Q: What does r2SCAN ΔSCF on r2SCAN+rVV10 geometries give for a C atom (bonded to O and 2 C, and to O of the surface) of intact adsorbed acetone on pristine monoclinic ZrO2(-111) (coverage 0.75 per nm²) (remark: its lab check passed, but had no case like this; a bond of the surface opens)?
A: The E_B(C 1s) (adsorbate-free surface E_vac = 0, calibrated to one experimental line) is 292.55 eV.